With r2SCAN+SOC, we obtain for a Zn dopant on a Cd site in ordered Cd$_{0.5}$Hg$_{0.5}$S (I$\bar{4}$2d) (sublattice concentration 1/8) (remark: doubtful: it includes the strain energy of another functional's geometry) a ΔE$_{sub}$ of -0.3 eV.